Computed values

Compound  Space group  Theory  Result
elpasolite Cs2NaYBr6  Fm-3m  r2SCAN+rVV10  elastic constant (C11) 43.5 GPa; elastic constant (C12) 9.5 GPa; elastic constant (C44) 9.2 GPa
NbRhPdAu  I-4m2  DFT-r2SCAN  computed band gap with spin-orbit coupling 0.00 eV